{"compound": "tetragonal ZnBeGe2N4(102) surface", "space_group": "I-4", "method": "r2SCAN meta-GGA", "surface energy σ [J m⁻²]": 2.15}